Mg3Zn4Se7 in R3m, Al substituting for Zn (site 3 of 4), 8.33% Al / r2SCAN / lattice constant a 4.117 Å / lattice constant c 70.00 Å / mean distance from the doped site to its 4 nearest neighbours 2.440 Å / change in volume per atom 1.056 %
orthorhombic BiMg2O6P in Cmcm, orthorhombic, Ge_P center, 1 in 4 / HSE06 / lattice constant a 7.781 Å / lattice constant b 12.14 Å / lattice constant c 5.319 Å / mean distance from the doped site to its 4 nearest neighbours 1.748 Å / change in volume per atom 1.565 %
PdNiCuIn2 in P3m1 / r2SCAN / lattice constant a 4.312 Å / lattice constant c 10.61 Å
rhombohedral As3PSc8Se4 in R-3m, rhombohedral / r2SCAN / lattice constant a 7.692 Å / lattice constant c 19.01 Å